At the rev-vdW-DF2 level, trigonal Cl2 O6 P2 Te1 in P-3 shows a cell volume per atom of 20 Å^3/atom.
At the r²SCAN+SOC level, rhombohedral niobium carbide (Nb₃C₂) in R-3c shows a cell volume per atom of 13 Å^3/atom.
According to PET-OMat-S (machine-learned potential), trigonal rhodium germanide (RhGe₄) in P3₁21 has a cell volume per atom of 18 Å^3/atom.
At the PET-MAD-S 1.6 (machine-learned potential) level, orthorhombic scandium tin selenide (Sc₄SnSe₃) in Cmmm shows a cell volume per atom of 22 Å^3/atom.